{"formula": "rutile SnO2", "sg": "P42/mnm", "case": "Al on Sn's site next to Sb on Sn's site, charge +1, spin 1/2, about C1 symmetry, nucleus: Sn with 6 O at 2.06 to 2.11 Å, 3.67 Å from the atom with the most spin", "xc": "DD-PBE0 on HSE06 geometries", "remark": "the isotropic part lacks core polarization", "isotropic ¹¹⁹Sn hyperfine coupling a [MHz]": 18.2, "axial ¹¹⁹Sn hyperfine coupling b (A∥ = a + 2b) [MHz]": -0.45}